Computed values

With r2SCAN+U, we obtain for a random alloy of Gd0.75Ca0.25TiO3 in Pnma, No. 62 a mean magnitude of m_s(Gd) inside atomic spheres of 6.83 μ_B and a mean magnitude of m_s(Ti) inside atomic spheres of 0.50 μ_B. Calculations on a random alloy of Mn0.25Sc0.75CoSi in Pnma with r2SCAN meta-GGA yield a mean magnitude of m_s(Mn) inside atomic spheres of 3.69 μ_B, a mean magnitude of m_s(Sc) inside atomic spheres of 0.06 μ_B and a mean magnitude of m_s(Co) inside atomic spheres of 0.42 μ_B. With r2SCAN meta-GGA, we obtain for a random alloy of Fe3B0.75C0.25 in Pnma, No. 62 a mean magnitude of m_s(Fe) inside atomic spheres of 2.47 μ_B, a mean magnitude of m_s(B) inside atomic spheres of 0.21 μ_B and a mean magnitude of m_s(C) inside atomic spheres of 0.16 μ_B. Calculations on a random alloy of LaTi0.25Rh0.75O3 in Pnma, No. 62 with r2SCAN+U yield a mean magnitude of m_s(Rh) inside atomic spheres of 0.24 μ_B.